amorphous InGaZnO4, O atom (bonded to 3 In and 1 Ga; 3.99 Å from the defect) at interstitial H (charge -1; as a hydroxyl; nearest metals Ga at 2.4 Å, In at 2.5 Å, In at 2.7 Å, In at 2.9 Å and In at 3.1 Å) by LAK on r2SCAN geometries (remark: such values missed their lab check; a learned potential made the glass; metals trap two of the electrons, and in HSE06 such forms are almost never as stable as charge +1; includes a lasting rearrangement of the glass) => electric quadrupole coupling constant C_Q of the O-17 nucleus 2.49 MHz